Formula; Symmetry; Case; Theory; Remark; Result
monoclinic ZrO2; P21/c; C on O's site next to Sc on Zr's site, charge +1, spin 1, on the O site with 3 Zr at a mean 2.09 Å, about C1 symmetry, nucleus: O with 1 Sc at 2.19 Å and 3 Zr at 2.19 to 2.24 Å, 2.68 Å from the atom with the most spin; r2SCAN on HSE06 geometries; in a test radical the isotropic part was over 25% off the all-electron value; "a_iso(¹⁷O) -9.07 MHz; ¹⁷O dipolar hyperfine coupling T (A∥ = a_iso + 2T) -2.53 MHz"
W substituting for Mo at the (211) twin boundary in C11b MoSi2; -; substituting on the most open Mo site, one solute atom per 0.85 nm²; DFT (r2SCAN); not checked against measurements; segregation energy E_seg (zero: solute substituting in bulk MoSi2, negative: bound) 0.01 eV